In impurity in trinickel silicide (space group #221) (Δμi ≤ 0 and vacancy E_f ≥ 0 as the only bounds on the rich limits, no limits from other compounds) was studied in optB86b-vdW on r2SCAN geometries (remark: the same calculation in r2SCAN missed its lab check; this route is in doubt), where its activation energy for Ni-vacancy-mediated diffusion at equilibrium under Ni-rich conditions, referenced to the most stable site equals 3.94 eV and its activation energy for Ni-vacancy-mediated diffusion at equilibrium under Si-rich conditions, referenced to the most stable site equals 1.60 eV.

Within r2SCAN, rock salt Al0.67Sc0.33N with C on 2.08% of the anion sites and O on 2.08% of the anion sites (σ = 0, single SQS configuration, Al32Sc16CN46O) (remark: the same calculation in HSE06 missed its lab check) is found to have a calculated E_gap (counting any defect levels) of 1.68 eV.

an O vacancy near the interface of ZrO2/SiO2 on Si(001) (2.3 Å into the amorphous SiO2 from interface 3, the second interface of SiO2 with ZrO2, at a site bonded to 2 Si) was studied in HSE06 (remark: one site in one model), where its net spin moment of the cell at charge +2 equals 0.00 μ_B and its minimum silicon–silicon separation across the vacancy in the +2 charge state equals 6.19 Å.

Within ωB97M-V/SMD//B3LYP-D4, aqueous-phase scission of the silicon–germanium bond in Si(OH)F2-GeH3 (a molecular model for SiGe) by the OH⁻ ion (3 additional explicit water molecules, 1 M etchant, associative mechanism) (remark: this method missed its lab check) is found to have an electronic energy of the post-reaction complex with respect to the separated reactants of -223.0 kJ/mol.

Within rev-vdW-DF2, a bilayer of ZrSSe (S-Zr-Se from the bottom) on ZrSe2 sliding from AbC AbC to AbC BcA stacking (sites lettered from the bottom, anions in capitals, strained to a common lattice) (remark: not checked against measurements; sensitive to the choice of valence shells) is found to have an Eb (AbC AbC) of 19.77 meV/Å², a sliding energy barrier from AbC AbC stacking of 34.79 meV per unit cell, an energy barrier per unit area for interlayer sliding away from AbC AbC stacking of 2.873 meV/Å², a sliding activation energy out of AbC BcA stacking of 2.25 meV per unit cell and a max. interlayer shear stress τ_max leaving AbC AbC stacking order of 499 MPa.

Al at an interstitial site in 4H-carborundum (4H polytype, +1 charge state, defect concentration 1×10²⁰ cm⁻³, free-carrier scattering neglected, directionally averaged) was studied in PBEsol (partly with r2SCAN force constants) + T-matrix and Boltzmann transport (remark: the same calculation in r2SCAN missed its lab check on dopants that give free carriers; the defect's scattering is probably a little low; from a small supercell, whose images affect the defect strongly), where its lattice thermal conductivity (T = 300 K, boundary mean free path Λb = 20 nm) equals 22.0 W m-1 K-1, its lattice thermal conductivity (T = 300 K, boundary mean free path Λb = 100 nm) equals 44.0 W m-1 K-1 and its lattice thermal conductivity (T = 300 K, boundary mean free path Λb = 1000 nm) equals 80.7 W m-1 K-1.

The Sb PKA in aluminium antimonide (space group #216) (PKA coordinated by 4 Al, 144-atom supercell, 0 K, recoil direction [0.32 -0.48 1], 26° from the direction to a bonded neighbor, impact parameter 1.2 Å with the Al atom 2.4 Å ahead, single trajectory, PKA energy 14.3 eV) was studied in r2SCAN molecular dynamics, where its recoil atom displacement after 7.58 fs equals 0.36 Å, its recoil atom displacement after 10 fs equals 0.47 Å, its recoil atom displacement after 15.01 fs equals 0.69 Å, its recoil atom displacement after 23.33 fs equals 1.02 Å, its recoil atom displacement after 35.27 fs equals 1.41 Å and its recoil atom displacement after 50.4 fs equals 1.83 Å.

Within r2SCAN, an O atom (bonded to 1 Ga and 2 Zn; 2.43 Å from the defect) at interstitial H (charge -1; as H on metal; nearest metals Zn at 1.6 Å, Zn at 1.8 Å, Ga at 2.9 Å, Zn at 3.2 Å and Zn at 3.3 Å) in non-crystalline Ga-Zn oxide of metal composition Ga:Zn = 1:1 (remark: not checked against measurements; a learned potential made the glass; usually not the lowest form at this charge; without the cell's charged background, about 0.2 eV higher per unit of positive charge; with the core hole its sign may differ) is found to have an initial-state chemical shift of the O 1s binding energy from its mean in the defect-free film of -0.75 eV and an initial-state O 1s core-level binding energy shift relative to the same atom in the defect-free structure of -0.29 eV.

Within r2SCAN molecular dynamics, the recoil ejection of H2O from the surface of surface of amorphous InGaZnO4, initially bare, with 7.7 HF per nm² added (1.765 eV center-of-mass recoil of H2O along the outward normal, with its O atom 0.65 Å below the highest atom and 1 O-Zn bond to the substrate, cell area 1.16 nm², T = 0 K, one trajectory) (remark: may be off, as the trajectory didn't conserve energy well; a learned potential made the glass) is found to have a magnetic moment summed over the atomic spheres of the H2O at 133.3 fs of 0.00 μ_B and a magnetic moment summed over the atomic spheres of the H2O at 158.8 fs of 0.00 μ_B.

Within r2SCAN on r2SCAN+rVV10 geometries, γ-InSe (R3m) with Si on 2% of the In sites (3.4×10²⁰ cm⁻³) (bulk layered crystal, periodic array of neutral dopants, site beside 3 Se and 1 In (in its layer's lower half, along z), at the undoped r2SCAN+rVV10 lattice, site symmetry 3m, no spin-orbit coupling) (remark: not checked against measurements; another form is close in energy, and other methods may prefer it) is found to have a valence-band shift ΔEv relative to the undoped crystal, aligned at the host cores of -0.033 eV, a remaining spectral weight at the top of the valence band of 98 %, a Si share of the VB edge of 0.2 %, an energy shift of the bottom of the conduction band on doping, with the cores of the host atoms lined up of -0.057 eV, a spectral weight retained by the conduction band edge of 97 % and an atom-projected weight of Si at the conduction band edge EC of 1.3 %.

Within DD-PBE0 on HSE06 geometries, a complex of a W-for-Hf substitution and an Y-for-Hf substitution in ordered Hf0.5Zr0.5O2 (space group #7) (polar orthorhombic phase, Hf and Zr in alternate (001) planes, charge -1, spin 1, about C1 symmetry, nucleus: Hf with 7 O at 2.05 to 2.25 Å, 3.53 Å from the atom with the most spin) is found to have a spin density integrated over the atom's Voronoi cell of 0.002 electrons.

Within PBE0-D3(BJ)//ωB97X-D3(BJ), the gas-phase protolysis Nb(CH3)3Cl2 + CH3OH → Nb(CH3O)(CH3)3Cl + HCl (remark: the same calculation in ωB97M-V missed its lab check on transition metals' reaction enthalpies) is found to have an enthalpy change from reactants to products at 298 K of -9.2 kJ/mol.

Li on Be's site next to a vacancy of O in wurtzite BeO (space group P63mc) (in its lowest form at each charge) was studied in HSE06 (remark: not checked against measurements), where its relaxation volume in charge state -1 with the Fermi level at the valence band maximum equals 2.4 Å^3, its relaxation volume ΔV_rel of the -1 charge state, Fermi energy at the conduction band edge equals -5.6 Å^3, its change in formation energy per unit tensile biaxial strain in the (001) plane for charge state -1 with the Fermi level at the valence band maximum equals -126 meV/%, its strain derivative of the defect formation energy for uniaxial stress along [100] (tensile strain positive), charge state -1, EF at the VBM, minimum over defect orientations equals -52 meV/% and its upper limit over orientations of the formation energy vs. tensile strain slope, uniaxial stress along [100], charge -1, Fermi energy at the valence band edge equals -39 meV/%.

Within HSE06, monoclinic CoGe (space group C2/m) (remark: not checked against measurements; this method has a lower state, which isn't used) is found to have an areal ballistic conductance for transport normal to the (001) plane of 0.445 ×10¹⁵ S/m², an areal ballistic conductance for transport normal to the (100) plane of 0.286 ×10¹⁵ S/m², an areal ballistic conductance for transport normal to the (010) plane of 0.949 ×10¹⁵ S/m², an areal ballistic conductance for transport normal to the (110) plane of 0.906 ×10¹⁵ S/m², an areal ballistic conductance for transport normal to the (101) plane of 0.423 ×10¹⁵ S/m² and an areal ballistic conductance for transport normal to the (011) plane of 0.829 ×10¹⁵ S/m².

Vacancy-mediated migration of Re in scandium trialuminide (space group #221) (substitutional on the Al site, paired with V_Al) was studied in optB86b-vdW on r2SCAN geometries (remark: not checked against measurements), where its vacancy–solute binding energy, positive for attraction equals 0.11 eV.

Within ωB97M-V//r2SCAN+rVV10, the ligand transfer F* + Si(CH3)3(OCH3) → OCH3* + SiF(CH3)3, which hands OCH3 to a top Al atom (originally bonded to 3 O and 3 F) on surface-fluorinated α-Al2O3(0001), 15.3 F nm⁻² (1.37 nm² surface cell) (remark: not checked against measurements) is found to have an adsorption energy of the reactant in the initial state, negative when bound of -0.45 eV and a reaction energy from the separated reactants to the separated products, in the surface's lowest form found of -0.44 eV.

the surface reaction MoNI3(ads) + H(ads) → MoNI2(ads) + HI(ads) on Mo/N-terminated β-Mo2N(001) was studied in harmonic transition-state theory on rev-vdW-DF2 (remark: this method missed its lab check on barriers; the program warned about an electronic state; the barrier may be far too high, as the path may not begin at the reactant's lowest pose; the path's real top is probably higher; probably too high; only an estimate, as no saddle converged), where its common logarithm of the rate constant of the forward reaction in s⁻¹ per site, at 200 °C and unit coverages equals -10.8, its common logarithm of the rate constant of the forward reaction in s⁻¹ per site, at 300 °C and unit coverages equals -6.5, its common logarithm of the rate constant of the forward reaction in s⁻¹ per site, at 400 °C and unit coverages equals -3.4 and its log10(k_rev/s⁻¹) at 300 °C, per site at unit coverages equals 9.7.

a Si vacancy near the interface of nitrided SiO2 on Si0.75Ge0.25(110) strained to Si (in the Si0.75Ge0.25, 2.7 Å away from interface 1, site bonded to 2 germanium and 2 silicon atoms) was studied in r2SCAN (remark: one site in one model; a nearby site is lower; a lower state of another sort isn't counted; the defect moves or rebonds away from this site; includes a wider rearrangement of the stack; its rebonding leaves an atom further out short of a bond; the same calculation in HSE06 missed its lab check), where its effective electron correlation energy, U_eff, of the defect in charge state -1 equals 0.28 eV.

An O atom (of a hydroxyl; neighbours In at 2.24 Å (which has 5 O), In at 2.29 Å (6 O), In at 2.37 Å (6 O); H at 0.982 Å; 0.98 Å from the defect) at interstitial H (charge -1; as a hydroxyl; nearest metals In at 2.4 Å, In at 2.5 Å, In at 2.5 Å, In at 2.9 Å and Ga at 3.2 Å) in amorphous In-Ga oxide (In:Ga = 2:1) was studied in LAK ΔSCF on r2SCAN geometries (remark: a learned potential made the glass; it may ionize in a larger cell; metals trap two of the electrons, and in HSE06 such forms are almost never as stable as charge +1; includes a lasting rearrangement of the glass; without the cell's charged background, about 0.2 eV higher per unit of positive charge), where its O 1s core-level shift (CLS) from the mean O binding energy in the pristine film equals 0.67 eV.

Within PBEsol, the band of the bend of NH bonded to C and two Co (the 3rd highest in wavenumber of 3 such; one mode per cell) at the reacting site after the step aniline → NHPh* + H* (aniline dissociates at a bond to H) on pristine Co(0001) slab (cell area 0.8 nm²) (remark: such values missed their lab check in r2SCAN+rVV10; the product may have lower forms) is found to have a harmonic vibrational frequency of 612 cm⁻¹.

An O atom (of a hydroxyl; neighbours Zn at 1.94 Å (which has 4 O), Zn at 2.03 Å (4 O), Zn at 2.26 Å (4 O); H at 0.983 Å; 0.98 Å from the defect) at interstitial H (charge +1; as a hydroxyl; nearest metals Zn at 2.2 Å, Zn at 2.4 Å, Zn at 2.4 Å, Zn at 2.7 Å and In at 2.7 Å) in non-crystalline In-Zn oxide of metal composition In:Zn = 1:5 (1 eV broadening, energies calibrated against the measured ZnO peak) was studied in LAK with a full core hole on r2SCAN geometries (remark: not checked against measurements; a learned potential made the glass; includes a lasting rearrangement of the glass), where its σ_peak (O K-edge absorption, 1st of 3 peaks) equals 1.23 Mb, its σ_peak (O K-edge, 2nd of 3 peaks) equals 1.24 Mb and its σ_abs at the 3rd of 3 O K-edge peaks equals 0.57 Mb.

Within PBEsol, the band of the skeletal bend at C bonded to two C and O (mixed with the rock of CH3 bonded to C; antisymmetric Ir-O stretch of O bonded to C and Ir; the 2nd highest in wavenumber of 4 such; 6 modes per cell) at the reacting site after the step Si-H* + Ir(acac)3 → Si-Ir(acac)2* + Hacac on Si(100)-(2×1) with the dangling bond of each dimer atom saturated by H (cell area 1.2 nm²) (remark: not checked against measurements; the product may have lower forms) is found to have a per-cell infrared absorption intensity for light polarized normal to the surface of 1.0 km/mol.

A Co-for-B substitution in c-boron nitride (1×10^20 uncharged defects per cm³, each with 2 unpaired electrons) was studied in r2SCAN + T-matrix and Boltzmann transport (remark: this method missed its lab check; leaves out scattering by the defect's spin or reorientation; rough, as its electronic state depends on the k-points; the force constants are rough), where its average phonon-defect scattering rate at 3 THz equals 1.2 ns⁻¹, its average phonon-defect scattering rate at 4 THz equals 6.4 ns⁻¹, its average phonon-defect scattering rate at 6 THz equals 310 ns⁻¹, its average phonon-defect scattering rate at 8 THz equals 320 ns⁻¹, its average phonon-defect scattering rate at 12 THz equals 140 ns⁻¹ and its average phonon-defect scattering rate at 16 THz equals 140 ns⁻¹.

Within r2SCAN, an Nb atom inserted into amorphous Cu50Zr50 (geometry-optimized from the largest cavities, site average) (remark: not checked against measurements; a learned potential made the glass; other atoms move most in some hops) is found to have a solution energy at the transition state of the lowest-barrier hop (bulk Nb reference) of 1.81 eV.